manganese(II) hexafluoroarsenate (Mn(AsF<sub>6</sub>)<sub>2</sub>) (P-1, triclinic); r²SCAN+U+rVV10; effective electron mass at 11° to the b* axis: 0.78 m_0; effective electron mass at 3° to the a direction: 0.87 m_0; electron effective mass at 7° from the normal to the ab plane: 0.97 m_0
Ba<sub>4</sub>YbRu<sub>3</sub>O<sub>12</sub> (Cm, monoclinic); r²SCAN; formation enthalpy: -2.35 eV atom⁻¹
BaAgAuGeSe<sub>4</sub> (C2, monoclinic); r²SCAN+rVV10; electric field gradient (EFG) V<sub>zz</sub> at silver nuclei: -15.2 ×10²¹ V/m²; η<sub>Q</sub>(Ag): 0.03; electric field gradient (EFG) V<sub>zz</sub> at barium nuclei: 5.30 ×10²¹ V/m²; η<sub>Q</sub>(Ba): 0.50; magnitude of C<sub>Q</sub>(Ba): 30.2 MHz; highest nuclear quadrupole resonance frequency of barium: 15.7 MHz
Y<sub>5</sub>ZnBi<sub>2</sub> (Pnma, orthorhombic); r²SCAN+rVV10; formation enthalpy: -0.70 eV atom⁻¹
C<sub>22</sub>H<sub>30</sub>MgN<sub>4</sub>O<sub>12</sub> (P-1, triclinic); r²SCAN+rVV10 shifted to the HSE06 gap; optical absorption edge at 1 μm⁻¹ (direct transitions only): 4.59 eV; calculated onset energy in excess of the band gap E<sub>g</sub>: 0.02 eV; optical absorption edge at 10 μm⁻¹ (direct transitions only): 4.59 eV; optical absorption coefficient for vertical transitions at a wavelength of 589 nm: 0.00 per μm; ideal PCE at 0.5 μm absorber thickness (direct transitions only): 0.0 %
Nb<sub>2</sub>MnSi<sub>3</sub> (P6<sub>3</sub>/mmc, hexagonal); r²SCAN; formation enthalpy: -0.52 eV atom⁻¹
Y3Pd2 (R-3); r²SCAN; mean Bader charge on yttrium atoms: 1.41 e; mean Bader charge on palladium atoms: -2.09 e
Li2BaPa2O7 (I4/mmm); r²SCAN; m<sub>e</sub>*: 17.00 m_0
Bi<sub>3</sub>SnSe<sub>6</sub> (P2<sub>1</sub>/m, monoclinic); HSE; calculated band-gap energy: 0.00 eV
ScRhPdPt (Pmmm); r²SCAN; electric field gradient (EFG) V<sub>zz</sub> at scandium nuclei: -0.62 ×10²¹ V/m²; η<sub>Q</sub>(Sc): 0.53; magnitude of C<sub>Q</sub>(Sc): 3.31 MHz; highest nuclear quadrupole resonance frequency of scandium: 0.688 MHz; electric field gradient (EFG) V<sub>zz</sub> at rhodium nuclei: -3.98 ×10²¹ V/m²; η<sub>Q</sub>(Rh): 0.25
NiPd4Al5 (P4/mmm); r²SCAN; number of 3d electrons per nickel atom in filled states: 9.0; band center ε_3d − E<sub>F</sub> of occupied Ni states: -2.21 eV; number of 4d electrons per palladium atom in filled states: 9.4; band center ε_4d − E<sub>F</sub> of occupied Pd states: -4.19 eV; number of 3p electrons per aluminum atom in filled states: 2.2; band center ε_3p − E<sub>F</sub> of occupied Al states: -4.39 eV
LaCoC (P21/c); r²SCAN; density of electronic states at ε<sub>F</sub>: 0.19 per eV per atom